Compound & Symmetry & Method & Remark & Pugh's ductility index (B/G) & Longitudinal speed of sound [km/s] & v$_t$ [km/s] & Average sound velocity [km/s] & Debye temp. [K] & Minimum lattice thermal conductivity [W/m·K] & measured \\
\hline
monoclinic MgNb$_2$Co$_3$Bi$_3$ & Cc & r2SCAN & - & 1.92 & 4.65 & 2.58 & 2.87 & 322 & 0.78 & - \\
NiS2 & Pnnm & r2SCAN & - & 1.46 & 6.44 & 3.85 & 4.27 & 508 & 1.3 & - \\
orthorhombic Nb$_2$P & Pmma & r2SCAN & metallic, and in good metals electrons carry most of the heat & 1.84 & 6.96 & 3.90 & 4.35 & 514 & 1.3 & - \\
triclinic SrAg$_2$SnSeS$_3$ & P1 & r²SCAN+rVV10 & - & 2.82 & 3.56 & 1.74 & 1.96 & 202 & 0.47 & - \\
rhombohedral Ba$_6$Rh$_2$PtAg & R3 & r2SCAN & metallic, and in good metals electrons carry most of the heat & 2.97 & 2.54 & 1.22 & 1.38 & 121 & 0.24 & - \\
kusachiite (Bi$_2$CuO$_4$) & - & r2SCAN & - & 2.20 & 3.39 & 1.80 & 2.02 & 243 & 0.64 & - \\
tetragonal CrFeCo$_2$ & P4/mmm & r2SCAN & metallic, and in good metals electrons carry most of the heat & 1.62 & 6.02 & 3.50 & 3.89 & 514 & 1.4 & - \\
orpiment (As$_2$S$_3$) & P2$_1$/c & r²SCAN+rVV10 & - & 1.49 & 3.37 & 2.01 & 2.22 & 231 & 0.50 & As2S3 (amorphous): longitudinal speed of sound = 2.5 km/s, transverse speed of sound = 1.49 km/s (290 K), Debye temperature = 165 K (low-temperature limit) \\
orthorhombic Sr$_2$Ni$_9$Ga & Cmmm & r2SCAN & metallic, and in good metals electrons carry most of the heat & 2.16 & 5.18 & 2.77 & 3.10 & 379 & 1.0 & - \\
C8H6Cl2O2 & P-1 & r²SCAN+rVV10 & - & 1.83 & 3.64 & 2.05 & 2.28 & 306 & 0.88 & - \\
HfZr3Ti & Cmcm & r2SCAN & metallic, and in good metals electrons carry most of the heat & 2.32 & 4.58 & 2.39 & 2.68 & 285 & 0.67 & - \\
Sr2Zn2In & C2/c & r2SCAN & metallic, and in good metals electrons carry most of the heat & 1.59 & 3.63 & 2.13 & 2.36 & 232 & 0.48 & - \\
Zr2AgSn & P4/mmm & r2SCAN & metallic, and in good metals electrons carry most of the heat & 3.20 & 4.37 & 2.05 & 2.31 & 249 & 0.62 & - \\
rhombohedral ZnTiF$_6$ & R$\bar{3}$ & r2SCAN & - & 0.70 & 4.01 & 2.81 & 3.05 & 388 & 0.97 & - \\
tetragonal Zr$_5$NbRh$_4$ & P4/mmm & r2SCAN & metallic, and in good metals electrons carry most of the heat & 4.75 & 4.86 & 1.97 & 2.23 & 252 & 0.71 & - \\
monoclinic Ba$_3$Bi & P2$_1$/m & r²SCAN+rVV10 & metallic, and in good metals electrons carry most of the heat & 1.67 & 2.31 & 1.33 & 1.48 & 118 & 0.20 & - \\